Computed values

crystal  space group  case  theory  average DOS within approximately ±0.4 eV of the Fermi level [states/eV per atom]
Ti₂Cu₂Al₁₁Ga  P1, No. 1  two solute atoms far from each other  DFT (LDA)  0.354
Ta₂NbNi₃Al₆  Cm, No. 8  neutral antisite niobium on the aluminum sublattice (site 1 of 6), cell size N_atoms = 36  DFT (LDA)  0.636